First-principles data

| Compound | System | Theory | Remark | Molecular adsorption energy (negative if bound) [eV] |
|---|---|---|---|---|
| OH-terminated amorphous SiO2 (4.1 OH nm⁻²) | tricarbonyl(trimethylenemethane)ruthenium adsorbed on a full inhibitor layer of butanoic acid (bound by nPrCOOH + OH* → C4H7O2* + H2O; 3.4 per nm²), less one molecule per cell,, in-plane cell area 1.45 nm² | r2SCAN+rVV10 | not checked against measurements; one patch of a glass that a learned potential made; the slab has a lower form | -0.63 |
| bare Mo(110) | tetrakis(dimethylamido)hafnium adsorbed on a full inhibitor layer of butylphosphonic acid (bound by BuPO3H2 → PC4H10O3* + ½ H2; 5.9 per nm²), 1.54 nm² cell | optB88-vdW//r2SCAN+rVV10 | not checked against measurements | -0.74 |
| Ru (0001), bare | NH3 adsorbed on a full inhibitor layer of bis(dimethylamino)dimethylsilane (bound by SiMe2(NMe2)2 → SiC6H17N2* + ½ H2; 1.9 per nm²), in-plane cell area 1.57 nm² | rev-vdW-DF2//r2SCAN+rVV10 | r2SCAN+rVV10 missed its lab check on layers' densities and losses; the reference surface relaxed to a lower form | -0.44 |
| a-Si3N4 slab terminated by NH2 (4.3 nm⁻²) and NH (4.3 nm⁻²) | bis(ethylbenzene)molybdenum adsorbed on a full inhibitor layer of acetic acid (bound by AcOH + NH2* → C2H3O2* + NH3; 4.3 per nm²), in-plane cell area 1.16 nm² | r2SCAN+rVV10 | not checked against measurements; crowded by its periodic images; one patch of a glass that a learned potential made; the slab has a lower form | -0.96 |
| bare C54 TiSi2(001) surface | MoCl5 adsorbed on a full inhibitor layer of acetylacetone (enol) (bound by Hacac → C5H7O2* + H*; 2.6 per nm²), in-plane cell area 1.57 nm² | r2SCAN+rVV10 | not checked against measurements; the adsorbed precursor is ionized, so this holds only at about one per cell; the slab has a lower form | -2.25 |
| bare W(110) | H2O adsorbed on a full inhibitor layer of butylphosphonic acid (bound by BuPO3H2 → PC4H10O3* + ½ H2; 5.4 per nm²), 1.48 nm² cell | optB88-vdW//r2SCAN+rVV10 | r2SCAN+rVV10 missed its lab check on layers' densities and losses | -0.17 |
| Si(100)-(2×1) with H-Si-Si-H surface dimers (one H per dimer atom) | tricarbonyl(1,3-cyclohexadiene)ruthenium adsorbed, in-plane cell area 1.18 nm² | HSE06-D3(BJ)//r2SCAN+rVV10 | not checked against measurements | -0.60 |
| Cu (111), bare | tetrakis(dimethylamido)hafnium adsorbed on a full inhibitor layer of butylamine (bound by BuNH2 → C4H10N* + ½ H2; 6.1 per nm²), less one molecule per cell,, in-plane cell area 1.48 nm² | rev-vdW-DF2//r2SCAN+rVV10 | not checked against measurements | -0.53 |
| OH-terminated amorphous TiO2 (4.1 OH nm⁻²) | bis(ethylcyclopentadienyl)ruthenium adsorbed on a full inhibitor layer of pyridine (bound by pyridine + H* → C5H6N*; 1.4 per nm²), less one molecule per cell,, in-plane cell area 1.46 nm² | rev-vdW-DF2//r2SCAN+rVV10 | not checked against measurements; one patch of a glass that a learned potential made | -0.81 |
| OH-terminated amorphous Al2O3 (7.2 OH nm⁻²) | MoOF4 adsorbed, in-plane cell area 1.11 nm² | r2SCAN+rVV10 | not checked against measurements; one patch of a glass that a learned potential made; the reference surface relaxed to a lower form; the slab has a lower form | -2.09 |
| OH-terminated amorphous HfO2 (6.7 OH nm⁻²) | tetrakis(dimethylamido)hafnium adsorbed on a full inhibitor layer of hexafluoroacetylacetone (enol) (bound by Hhfac + OH* → C5HO2F6* + H2O; 2.5 per nm²), in-plane cell area 1.19 nm² | HSE06-D3(BJ)//r2SCAN+rVV10 | not checked against measurements; one patch of a glass that a learned potential made | -0.59 |
| bare TiN(100) surface | tetrakis(dimethylamido)hafnium adsorbed on a full inhibitor layer of bis(dimethylamino)dimethylsilane (bound by SiMe2(NMe2)2 → SiC4H12N* + C2H6N*; 1.1 per nm²), less one molecule per cell,, in-plane cell area 1.78 nm² | optB88-vdW//r2SCAN+rVV10 | not checked against measurements | -2.90 |